amorphous HfO2 with 6.7 OH per nm², surface O atom (bonded to H and Hf, and to Ti of the adsorbate; level with the adsorbate-free surface's top heavy atom; one of 2 alike) beside intact adsorbed TiI4, coverage 0.84 per nm²
functional: r2SCAN ΔSCF on r2SCAN+rVV10 geometries
remark: its lab check passed, but had no case like this; one small patch, and a learned potential made the glass
O 1s core ionization energy (relative to the vacuum level of the surface with no adsorbate, calibrated using one experimental peak): 536.21 eV
O 1s relative binding energy (substrate line set to zero): 1.86 eV
O 1s BE shift from the substrate line (initial-state part only): 1.19 eV
final-state term of ΔEB(O 1s) relative to the substrate peak: 0.67 eV

SiO2(101) (α-cristobalite, single SiOH: 4.9 nm⁻²), O atom (in C13H17O4Zr; bonded to 2 O) of the adsorbed product of the step O-Zr(MeCp)2(OMe)* + O3 → O-Zr(MeCp)(OMe)(MeCpO3)* (earlier: Zr(MeCp)2Me(OMe) binds at O-H and loses Me as CH4), adsorbate coverage of 0.61 per nm²
functional: HSE06 ΔSCF on r2SCAN+rVV10 geometries
remark: its lab check passed, but had no case like this; the product may have lower forms; less sure, as electrons probably drifted into a level that the hole pulls down
O 1s core ionization energy (relative to the vacuum level of the surface with no adsorbate, calibrated using one experimental peak): 540.66 eV
O 1s relative binding energy (substrate line set to zero): 2.71 eV

amorphous Al2O3 with 7.2 OH groups/nm², surface O atom (bonded to 3 Al, and to Hf of the adsorbate; 1.9 Å below the adsorbate-free surface's top heavy atom) beside intact adsorbed Hf(OiPr)4, adsorbate coverage of 0.45 per nm²
functional: PBEsol ΔSCF on r2SCAN+rVV10 geometries
remark: its lab check passed, but had no case like this; one small patch, and a learned potential made the glass; the surface is metastable, as it has a lower form
O 1s core ionization energy (relative to the vacuum level of the surface with no adsorbate, calibrated using one experimental peak): 535.81 eV
O 1s relative binding energy (substrate line set to zero): -0.23 eV

hydroxylated (0001) surface of wurtzite ZnO with 5.6 bridging OH groups per nm², O atom (in C2H6InO; bonded to H and In, and to Zn of the surface) of the adsorbed product of the step O-InEt2* + H2O → O-InEt(OH)* + C2H6 (earlier: InEt3 binds at O-H and loses Et as C2H6), adsorbate coverage of 0.92 per nm²
functional: PBEsol ΔSCF on r2SCAN+rVV10 geometries
remark: its lab check passed, but had no case like this; the slab has an unscreened polarization field; the slab's own field lowers the top's lines by roughly 0.2 eV against the substrate's; the product may have lower forms
O 1s core ionization energy (relative to the vacuum level of the surface with no adsorbate, calibrated using one experimental peak): 534.65 eV
O 1s relative binding energy (substrate line set to zero): 1.13 eV

hydroxylated monoclinic ZrO2(-111) surface (4.5 bridging OH/nm²), O atom (bonded to C, and to Zr of the surface) of intact adsorbed CoCp(CO)2, adsorbate coverage of 0.75 per nm²
functional: r2SCAN ΔSCF on r2SCAN+rVV10 geometries
remark: its lab check passed, but had no case like this; less sure, as electrons probably drifted into a level that the hole pulls down
O 1s core ionization energy (relative to the vacuum level of the surface with no adsorbate, calibrated using one experimental peak): 538.67 eV
O 1s relative binding energy (substrate line set to zero): 4.01 eV
final-state term of ΔEB(O 1s) relative to the substrate peak: 0.87 eV

C-type (bixbyite) In2O3(111) without adsorbates, surface O atom (bonded to 3 In, and to Ti of the adsorbate; 0.5 Å below the adsorbate-free surface's top heavy atom; O-In 2.19 to 2.23 Å, O-adsorbate Ti 2.12 Å) beside reacted TiCl4 (split into Cl3Ti (on In and O) and Cl (on In)), adsorbate coverage of 0.56 per nm²
functional: HSE06 ΔSCF on r2SCAN+rVV10 geometries
remark: its lab check passed, but had no case like this; other products may be lower
O 1s core ionization energy (relative to the vacuum level of the surface with no adsorbate, calibrated using one experimental peak): 535.38 eV
O 1s relative binding energy (substrate line set to zero): 0.48 eV